Compound & Case & Method & Remark & Dissociation energy at 0 K [eV] \\
\hline
gas-phase dissociation BCl3(NCMe)⁻ → BCl2(NCMe) + Cl⁻ & NCMe: acetonitrile & ωB97M-V//ωB97X-D3(BJ) & not checked against measurements & 1.39 \\
the gas-phase dissociation SiF3(StBu)⁻ (in loosely held pieces) → SiF2(StBu) + F⁻ & - & ωB97M-V//ωB97X-D3(BJ) & not checked against measurements & 4.48 \\
gas-phase fragmentation of the SiOClBr⁻ anion to Cl⁻ and neutral SiOBr & - & ωB97M-V//ωB97X-D3(BJ) & not checked against measurements & 2.54 \\
the gas-phase dissociation CClI⁻ → CCl + I⁻ & - & ωB97M-V//ωB97X-D3(BJ) & not checked against measurements & 0.83 \\
the gas-phase dissociation ZnI2⁻ → ZnI⁻ + I & - & ωB97M-V//ωB97X-D3(BJ) & not checked against measurements & 2.13 \\
removal of a neutral AsH$_{3}$ fragment from CoCl$_{2}$(AsH$_{3}$)⁺ in vacuum to leave CoCl$_{2}$⁺ & - & ωB97M-V//ωB97X-D3(BJ) & not checked against measurements; a ground state's spin is unsure & 1.96 \\
the gas-phase dissociation tmeda⁺ → CH3NCH2CH2N(CH3)2 + CH3⁺ & parent molecule: tetramethylethylenediamine & ωB97M-V//ωB97X-D3(BJ) & not checked against measurements & 5.81 \\
gas-phase dissociation ZnCl2(py)⁻ → ZnCl(py)⁻ (as loosely held pieces) + Cl & py: pyridine & ωB97M-V//ωB97X-D3(BJ) & not checked against measurements & 4.02 \\
gas-phase dissociation Ru(allyl)Cl(CO)3⁺ → RuCl(CO)3 + allyl⁺ & - & ωB97M-V//ωB97X-D3(BJ) & not checked against measurements & 2.15 \\
gas-phase dissociation GaCpCl2⁻ (rearranged) → GaCl2 + Cp⁻ & - & ωB97M-V//ωB97X-D3(BJ) & not checked against measurements & 2.28 \\
dissociation of gaseous SnF$_{2}$⁺ into SnF and F⁺ & - & ωB97M-V//ωB97X-D3(BJ) & not checked against measurements & 11.59 \\
the gas-phase dissociation SeO2F⁻ → SeO2⁻ + F & - & ωB97M-V//ωB97X-D3(BJ) & not checked against measurements & 4.27 \\
the gas-phase dissociation SbO2F⁻ → SbOF + O⁻ & - & ωB97M-V//ωB97X-D3(BJ) & not checked against measurements & 3.95 \\
gas-phase fragmentation of the SnH$_{2}$F$_{2}$⁻ anion to F⁻ and neutral SnH$_{2}$F & - & ωB97M-V//ωB97X-D3(BJ) & not checked against measurements & 2.58 \\
gas-phase dissociation Ge2H4⁻ → GeH2⁻ + GeH2 & parent molecule: digermene & ωB97M-V//ωB97X-D3(BJ) & not checked against measurements & 2.12 \\
ZrCl$_{4}$(PH$_{3}$)⁺ → PH$_{3}$⁺ + ZrCl$_{4}$ (gas phase) & - & ωB97M-V//ωB97X-D3(BJ) & not checked against measurements & 0.53 \\
dissociation of gaseous NbO(OH)⁺ into Nb(OH) and O⁺ & - & ωB97M-V//ωB97X-D3(BJ) & not checked against measurements & 13.87 \\
gas-phase dissociation Zr(MeCp)Me(OMe)⁻ → Zr(MeCp)(OMe)⁻ + CH3 & - & ωB97M-V//ωB97X-D3(BJ) & not checked against measurements; a ground state's spin is unsure & 2.84 \\
InF⁺ → In⁺ + F in the gas phase & - & ωB97M-V//ωB97X-D3(BJ) & not checked against measurements & 1.11 \\
gas-phase dissociation GeF4(NCMe)⁺ (in loosely held pieces) → GeF3(NCMe) + F⁺ & NCMe: acetonitrile & ωB97M-V//ωB97X-D3(BJ) & not checked against measurements & 10.77 \\
gas-phase elimination of the SiH$_{3}$⁻ anion from Si(SiH$_{3}$)F$_{3}$⁻ to leave SiF$_{3}$ & - & ωB97M-V//ωB97X-D3(BJ) & not checked against measurements; the ion is at best metastable & 2.13 \\
dissociation of CaCl⁺ into Ca and Cl⁺ in the gas phase & - & ωB97M-V//ωB97X-D3(BJ) & not checked against measurements & 11.16 \\
gas-phase dissociation CoCl2(NCMe)⁺ → CoCl(NCMe) + Cl⁺ & NCMe: acetonitrile & ωB97M-V//ωB97X-D3(BJ) & not checked against measurements & 7.42 \\
dissociation of gaseous SiHClBr$_{2}$⁺ into SiHClBr and Br⁺ & - & ωB97M-V//ωB97X-D3(BJ) & not checked against measurements & 5.24 \\
anion dissociation (RuH$_{2}$(PF$_{3}$)$_{3}$⁻ → RuH(PF$_{3}$)$_{3}$⁻ + H, gas phase) & - & ωB97M-V//ωB97X-D3(BJ) & not checked against measurements & 2.48 \\
the gas-phase dissociation SH⁺ → S + H⁺ & - & ωB97M-V//ωB97X-D3(BJ) & not checked against measurements & 6.74 \\
gas-phase dissociation TiCp2Me2⁺ → TiCpMe2 + Cp⁺ & - & ωB97M-V//ωB97X-D3(BJ) & not checked against measurements & 3.77 \\
gas-phase dissociation i-Si4H10⁺ → SiH(SiH3)2⁺ + SiH3 & - & ωB97M-V//ωB97X-D3(BJ) & not checked against measurements & 1.51 \\
gas-phase dissociation GaCl2(NC4H8)⁺ → GaCl2 + NC4H8⁺ (rearranged) & ligand: pyrrolidino & ωB97M-V//ωB97X-D3(BJ) & not checked against measurements & 0.23 \\
gas-phase fragmentation of the IrOBr$_{3}$⁻ anion to O⁻ and neutral IrBr$_{3}$ & - & ωB97M-V//ωB97X-D3(BJ) & not checked against measurements; unsure, as CCSD(T) disagrees & 6.02 \\
the gas-phase dissociation Ru(CO)4(PMe3)⁺ → Ru(CO)4 + PMe3⁺ & - & ωB97M-V//ωB97X-D3(BJ) & not checked against measurements & 3.10 \\
gas-phase fragmentation of the MoClBr$_{4}$⁻ anion to Br⁻ and neutral MoClBr$_{3}$ & - & ωB97M-V//ωB97X-D3(BJ) & not checked against measurements & 2.19 \\